{"compound": "Ba2Cu3CmO6", "space_group": "P4/mmm", "method": "DFT-r2SCAN", "energy of formation including the spin-orbit interaction [eV per atom]": -2.054, "DOS(E_F) (with SOC) [per eV per atom]": 0.15}
{"compound": "orthorhombic Na3CmO4", "space_group": "Fmmm, orthorhombic", "method": "DFT-r2SCAN", "energy of formation including the spin-orbit interaction [eV per atom]": -2.152}
{"compound": "rhombohedral CeCm4N5", "space_group": "R-3m, rhombohedral", "method": "DFT-r2SCAN", "energy of formation including the spin-orbit interaction [eV per atom]": -1.604, "DOS(E_F) (with SOC) [per eV per atom]": 0.22}